Computed values

Within r²SCAN+rVV10, iridium platinum silicide (IrPtSi2) in Pmn2_1 is found to have a calculated E_gap of 0.0 eV.

SiNbTa2O8 in P-4m2 was studied in GGA-PBE, where its average volume per atom equals 11 Å³/atom.

Ti3Mo in Fm-3m was studied in GGA-PBE (remark: without LO-TO splitting), where its highest optical phonon frequency at Γ equals 240 cm⁻¹.

Within GW (G0W0@PBE), Sn2ZrTiO6 in P4mm is found to have a calculated min. direct gap of 3.386 eV.

Within PBE+D3(BJ), zinc(II) sulfide in P6_3mc (under a pressure of 12 GPa, starting symmetry P63mc) (remark: doubtful: it includes the strain energy of another functional's geometry) is found to have an enthalpy relative to the R3m phase of 0.49 meV per atom.

HfZrN2F2 in P-4m2 was studied in HSE06@PBE, where its calculated min. direct gap equals 5.364 eV.

Within HSE06 hybrid DFT, a sheet of GeBi2Te4 (+1.5% biaxial strain in its plane) is found to have a calculated E_gap of 0.5 eV.

A 2D sheet of Ge2SeTe was studied in MS2 (remark: doubtful), where its conduction-band effective mass equals 0.35 m_e.

Within rev-vdW-DF2, WPtSe2Te2 in P2/m is found to have a ρ of 9.041 g/cc, an average distance from each atom to its closest neighbor of 2.613 angstrom, a cell length a of 5.874 angstrom, a lattice parameter b of 3.567 angstrom, a c of 6.945 angstrom and an angle β between the conventional lattice vectors a and c of 90.68 degrees.

Within GGA-PBE, tantalum manganese iron carbide (Ta3Mn2FeC) in Fd-3m is found to have a ΔHf of -0.3 eV atom⁻¹.

manganese rhodium gallium arsenide (Mn2Rh3Ga2As) in Pbam was studied in GGA-PBE, where its net spin moment equals 0.8 μB/atom.

Hf4C3N in R-3m was studied in MACE-MPA-0 (machine-learned potential), where its average volume per atom equals 12 Å³/atom.

Within GGA-PBE, barium calcium zirconium oxide (Ba4CaZr5O15) in Cmmm ([001] axis strained uniaxially by +2%) is found to have a ΔE vs. the undeformed cell of 4.500 meV per atom and a uniaxial stress (tension positive) of 4.715 GPa.

Within GGA-PBEsol, SnSi2 in C2/m (+1% uniaxial strain along [001]) is found to have an average volume per atom of 24 Å³/atom.

SnGe4Si7 in Cm ([010] axis strained uniaxially by +2.25%) was studied in GGA-PBE, where its conduction-band effective mass equals 0.13 m_e.

Within GGA-PBE, lead tin selenide (Pb3SnSe4) in P4/mmm is found to have a ρ of 7.435 g/cc, an average distance from each atom to its closest neighbor of 3.071 angstrom, a cell length a of 4.363 angstrom, a c of 12.39 angstrom and a ⟨d⟩ from the Se site to its 6 NNs of 3.089 angstrom.